Simulation summary

pristine p(2×2)-reconstructed Ge(100) with buckled dimers, surface Ge atom (bonded to 3 Ge, and to Si of the adsorbate; 0.4 Å below the adsorbate-free surface's top heavy atom) beside reacted SiH3Cl (split into SiH3 (on Ge) and Cl (on Ge)), surface coverage 0.78 nm⁻²
functional: HSE06 ΔSCF on r2SCAN+rVV10 geometries
remark: its lab check passed, but had no case like this; a 3p hole stands in for the 3d one; other products may be lower
core-level Ge 3d5/2 binding energy (from the vacuum level of the adsorbate-free surface, calibrated to one measured line): 33.88 eV
core-level Ge 3d5/2 binding-energy shift (relative to the substrate's own line): 0.06 eV